First-principles data

Q: What does r²SCAN with HSE06 band edges give for a N interstitial (Nᵢ) in Sc₂(CN₂)₃ (No. 167) (μ_i fixed by the host's decomposition phases)?
A: The formation energy with Fermi level at valence band top (charge +1) is 0.84 eV.

Q: What does r²SCAN+rVV10 with HSE06 band edges give for an Al-on-Te antisite (Al_Te) in BaAl₂Te₄ (No. 125) (at the chemical potential limit most favorable to the defect) (remark: further charges may be stable)?
A: The formation energy with Fermi level at valence band top (charge +3) is 0.71 eV and the formation energy with Fermi level at valence band top (charge +2) is 1.33 eV.

Q: What does r²SCAN with HSE06 band edges give for Ti replacing Nb (Ti_Nb) in BaNb₂O₆ (No. 55) (at the chemical potential limit most favorable to the defect)?
A: The formation energy with Fermi level at valence band top (charge 0) is 1.68 eV and the formation energy with Fermi level at valence band top (charge -1) is 2.48 eV.

Q: What does r²SCAN with HSE06 band edges give for W on Nb's site in Sc11Nb3O24 (P1) (site 1a at 0.61 0.08 0.78, in the growth that favours it most) (remark: further charges may be stable)?
A: The formation energy with Fermi level at valence band top (charge +1) is -3.45 eV and the formation energy with Fermi level at valence band top (charge 0) is 0.47 eV.

Q: What does r²SCAN with HSE06 band edges give for interstitial K in K3Zn2F7 (I4/mmm) (in the growth that favours it most)?
A: The formation energy with Fermi level at valence band top (charge +1) is -2.39 eV.

Q: What does r²SCAN with HSE06 band edges give for Ag on Hf's site in HfO2 (Pca21) (in the growth that favours it most)?
A: The formation energy with Fermi level at valence band top (charge +1) is 3.11 eV, the formation energy with Fermi level at valence band top (charge -1) is 5.21 eV, the formation energy with Fermi level at valence band top (charge -2) is 7.27 eV and the formation energy with Fermi level at valence band top (charge -3) is 10.32 eV.

Task: estimate the r²SCAN with HSE06 band edges result for O on F's site in BaSr3F8 (Pm-3m) (in the growth that favours it most).
Answer: formation energy with Fermi level at valence band top (charge +3) -0.33 eV and formation energy with Fermi level at valence band top (charge +1) -0.45 eV

Q: What does r²SCAN with HSE06 band edges give for Si on W's site in WO3 (P21/c) (in the growth that favours it most)?
A: The formation energy with Fermi level at valence band top (charge +1) is 2.75 eV and the formation energy with Fermi level at valence band top (charge -2) is 7.01 eV.

Task: estimate the r²SCAN with HSE06 band edges result for an O-on-N antisite (O_N) in Hf₂ON₂ (No. 139) (at the chemical potential limit most favorable to the defect) (remark: further charges may be stable).
Answer: formation energy with Fermi level at valence band top (charge +1) -1.49 eV and formation energy with Fermi level at valence band top (charge 0) 1.50 eV

Q: What does r²SCAN with HSE06 band edges give for N on P's site in marcasite-type FeP2 (Pnnm) (in the growth that favours it most)?
A: The formation energy with Fermi level at valence band top (charge +2) is 1.58 eV.

Q: What does r²SCAN with HSE06 band edges give for Sb replacing Sn (Sb_Sn) in cubic SnO₂ (No. 205) (at the chemical potential limit most favorable to the defect) (remark: further charges may be stable)?
A: The formation energy with Fermi level at valence band top (charge 0) is 0.06 eV.

Task: estimate the r²SCAN with HSE06 band edges result for As replacing Ge (As_Ge) in high-temperature BaGeO₃ (at the chemical potential limit most favorable to the defect).
Answer: formation energy with Fermi level at valence band top (charge 0) 2.01 eV